Within hybrid DFT (HSE06), interstitial Hf in diamond cubic Si [Fd-3m] (charge 0, spin 1, about C3v symmetry, nucleus: Si with 4 Si at 2.31 to 2.36 Å, 4.83 Å from the atom with the most spin, mean of 3 alike) (remark: the ground state is unsure; sensitive to the k-mesh; the isotropic part lacks core polarization) is found to have a Fermi-contact hyperfine coupling a for silicon-29 of -14.2 MHz and a ²⁹Si anisotropic HFCC A_aniso (A∥ = A_iso + 2A_aniso) of -0.42 MHz.